Simulation summary

When ordered Ge0.5Si0.5O2 (001) (No. 4) (d_slab = 21.1 Å) is calculated with DFT-PBEsol, the surface energy is 1.57 J/m².

When beta-Ga2Se3 (010) (No. 9) (d_slab = 11.7 Å) is calculated with PET-OMAD-S (machine-learned potential), the surface energy is 0.36 J/m².

When the (0001) surface of beta-Ge3N4 (P63/m) (4.7 Å film) is calculated with DFT-PBE, the surface energy is 2.00 J/m².

When the (010) surface of TiTaSi4 (Amm2) (7.1 Å film) is calculated with PET-MAD-S 1.6 (machine-learned potential), the surface energy is 2.15 J/m².